First-principles data

formula & case & functional & remark & Arrhenius activation energy of the reaction from the adsorbed state (250 °C) [eV] & log10 of the prefactor of the reaction from the adsorbed state in s⁻¹ (250 °C) & log10 of the rate constant of the reaction from the adsorbed state in s⁻¹ (250 °C) & log10 of the reaction probability per collision (250 °C) \\
\hline
bare copper(111) & reaction SiH3(NiPr2) → C6H16NSi* + H* (by C-H scission; SiH3(NiPr2) = (diisopropylamino)silane) at a full inhibitor layer of aniline (bound by aniline → C6H6N* + ½ H2; 5.4 per nm²), 1.48 nm² cell, gas at 10 Pa & transition-state theory on r2SCAN+rVV10 & not checked against measurements; a surface atom is drawn up, over an unknown barrier; from a constrained structure, not a true saddle; with estimated vibrations & 3.45 & 12.4 & -20.9 & -35.6 \\